According to r2SCAN ΔSCF on r2SCAN+rVV10 geometries, an N atom (bonded to 2 C, and to Ge of the surface) of intact adsorbed pyridine on Si0.5Ge0.5(100)(2×1) surface with one chlorine atom bonded to each end of every dimer (adsorbed at an areal density of 0.82/nm²) (remark: not checked against measurements; one random arrangement of the alloy; a bond of the surface opens) has an initial-state part of the N 1s shift (relative to N bonded to 2 C in gaseous pyridine) of 4.04 eV.
At the r2SCAN ΔSCF on r2SCAN+rVV10 geometries level, an N atom (in a molecule with no bond to the surface; bonded to 2 N) of intact adsorbed benzotriazole on H-covered Ru(0001) (θ = 1 ML, fcc sites) (adsorbed at an areal density of 0.99/nm²) (remark: not checked against measurements) shows an initial-state part of the N 1s shift (relative to N bonded to 2 N in gaseous benzotriazole, after adding the adsorbate-free surface's work function) of 0.43 eV.